Computed values

r²SCAN gives a neutral Ba-site vacancy in BaAuSi (space group P6_3/mmc, hexagonal) a net moment change per monovacancy (ΔM_vac) of 0.00 μ_B. r²SCAN predicts that a neutral Ti vacancy in TiSn4Ge3O12 (space group P-1) (remark: unsure) has a net moment change per monovacancy (ΔM_vac) of 0.00 μ_B. r²SCAN predicts that a neutral N-site vacancy in TmHfN2 (space group R-3m, rhombohedral) (remark: 4f moments left out) has a net moment change per monovacancy (ΔM_vac) of 0.00 μ_B. r²SCAN gives a neutral Hf vacancy in Hf2Sb (space group Pnnm) a net moment change per monovacancy (ΔM_vac) of 0.00 μ_B. r2SCAN+rVV10 predicts that a neutral O-site vacancy in BaSrPdTiO6 (space group F-43m, cubic) has a net moment change per monovacancy (ΔM_vac) of 0.00 μ_B. r²SCAN predicts that a neutral O-site vacancy in Pb2GaTaO6 (space group R3, rhombohedral) has a net moment change per monovacancy (ΔM_vac) of 0.00 μ_B. r²SCAN predicts that a neutral O-site vacancy in KSr7Ir4Ta4O24 (space group P-4, tetragonal) has a net moment change per monovacancy (ΔM_vac) of 1.09 μ_B. r²SCAN predicts that a neutral O-site vacancy in Tl3Ru4O14 (space group C2, monoclinic) has a net moment change per monovacancy (ΔM_vac) of 0.56 μ_B. r²SCAN gives a neutral O-site vacancy in Ag2Pt2O7 (space group Fd-3m, cubic) a net moment change per monovacancy (ΔM_vac) of 2.27 μ_B. r²SCAN gives a neutral Cu vacancy in Cs6Cu3FeTa2Se4S8 (space group Fddd) a net moment change per monovacancy (ΔM_vac) of -0.95 μ_B. r²SCAN predicts that a neutral O-site vacancy in RhMo2O6 (space group P4_2/mnm, tetragonal) has a net moment change per monovacancy (ΔM_vac) of 1.92 μ_B. r2SCAN+U predicts that a neutral O vacancy in Ba2NiIrO6 (space group P3m1) has a net moment change per monovacancy (ΔM_vac) of 1.44 μ_B. r²SCAN gives a neutral Ca-site vacancy in Ca5Sn2 (space group Cccm, orthorhombic) a net moment change per monovacancy (ΔM_vac) of 0.00 μ_B. r²SCAN gives a neutral Se-site vacancy in Ba9As2Se6 (space group Cmcm, orthorhombic) a net moment change per monovacancy (ΔM_vac) of 0.00 μ_B. r2SCAN+rVV10 gives a neutral In-site vacancy in CuAu-ordered silver indium selenide a net moment change per monovacancy (ΔM_vac) of 1.6 μ_B. r2SCAN+rVV10 predicts that a neutral In-site vacancy in In3Te2Se (space group I4/mmm, tetragonal) has a net moment change per monovacancy (ΔM_vac) of 0.00 μ_B.